We ran HSE06 ΔSCF on a Hf atom (bonded to 1 H at 1.80 Å and 5 O at 2.05 to 2.31 Å; bonded to the added H; 1.0 Å into the amorphous HfO2 from the interface) at interstitial H (charge -1; 0.5 Å into the amorphous SiO2 from the interface) in a stack of a-HfO₂-coated a-SiO₂ (remark: atoms' shifts narrowly missed their lab check; one small model of the interface; includes a wider rearrangement of the stack; the frozen core made Hf's shifts 21% too large in test molecules) and found that its Hf 4f XPS peak shift toward higher binding energy from the average position inside the amorphous HfO₂ before the defect is introduced is -0.28 eV.
We ran HSE06 ΔSCF on a Hf atom (bonded to 6 O at 2.00 to 2.44 Å and 1 Hf at 3.60 Å; 1.9 Å from the defect's centre; 3.7 Å into the amorphous HfO2 from the interface) at an O vacancy (charge 0; 4.1 Å into the amorphous HfO2 from the interface) in a stack of amorphous HfO2 on amorphous Al2O3 (remark: atoms' shifts narrowly missed their lab check; one small model of the interface; the frozen core made Hf's shifts 21% too large in test molecules) and found that its Hf 4f XPS peak shift toward higher binding energy from the average position inside the amorphous HfO₂ before the defect is introduced is -0.90 eV.